Computed values

unsupported 8-cation-layer ZrO2 (100) slab cleaved from the tetragonal P42/nmc phase, indexed on a 3.6 × 3.6 × 5.2 Å cell, with 3 H2O taken up on each face per 37 Å² cell | one-shot HSE06 on r2SCAN+rVV10 orbitals and geometries (remark: not checked against measurements) | formation energy relative to monoclinic P21/c bulk and gas-phase H2O at 0 K 58.5 meV per cation | relative energy of the parent bulk polymorph, referenced to bulk monoclinic P21/c 96.6 meV per cation
unsupported 6-cation-layer Hf0.5Zr0.5O2 (110) slab cleaved from the tetragonal P42/nmc phase, indexed on a 3.6 × 3.6 × 5.2 Å cell, Hf and Zr in alternate planes, with 1 H2O taken up on each face per 26 Å² cell | LDA on r2SCAN+rVV10 geometries (remark: not checked against measurements; it may have no barrier to the lower form; only metastable) | formation energy relative to monoclinic P21/c bulk and gas-phase H2O at 0 K 272.4 meV per cation
a free-standing (101) film of 5 cation layers cut from tetragonal (P42/nmc) HfO2, indexed on a 3.6 × 3.6 × 5.2 Å cell, with 2 H2O taken up on each face per 45 Å² cell | r2SCAN+rVV10 (remark: not checked against measurements; it may have no barrier to the lower form; only metastable) | formation energy relative to monoclinic P21/c bulk and gas-phase H2O at 0 K 241.4 meV per cation | relative energy (vs. this slab's lowest-energy structure found) 18 meV per cation